First-principles data

| Crystal | Case | Functional | Remark | Result |
|---|---|---|---|---|
| Si dangling bond with two Si and one O back bonds near the interface of Si(001) with a HfO2/SiO2 stack | 0.6 Å into the Si from interface 1, the upper (001) face of Si against SiO2, total charge 0, reaction: Si• + H2 → Si-H + H | HISS | one path at one site in one model; the released atom ends up bonded, not free; the same calculation in HSE06 missed its lab check | initial-state energy, EIS, with the lone neutral dangling bond and H2 in the gas phase as the energy zero -0.24 eV; ΔETS vs. DB⁰ + H2(g) 1.13 eV; final-state energy, EFS, with the bare neutral dangling bond and H2 in the gas phase as the energy zero 0.27 eV; reaction energy ΔEr with non-interacting reactants and non-interacting products 0.93 eV |
| SiO2/Si(001) interface (model 2) | Si dangling bond (backed by three Si, a centre of the Pb family) near the interface, 1.1 Å into the Si from interface 1, total charge 0, reaction: Si• + H2 → Si-H + H | RPBE | one path at one site in one model; the released atom ends up bonded, not free; the same calculation in HSE06 missed its lab check | initial-state energy, EIS, with the lone neutral dangling bond and H2 in the gas phase as the energy zero 0.44 eV; ΔETS vs. DB⁰ + H2(g) 1.16 eV; reaction energy ΔEr with non-interacting reactants and non-interacting products 1.42 eV |